Formula  Symmetry  Case  Functional  Remark  Result
BiSb5Te9  P1  neutral Te vacancy (site 6 of 9), 30-atom cell, from the pure elements  revPBE+D3(BJ)  doubtful: it includes the strain energy of another functional's geometry  formation energy 2.4 eV
Y2Si2O7  -  (110) slab, about 11 Å thick  HSE06@PBE  -  ionization energy 7.6 eV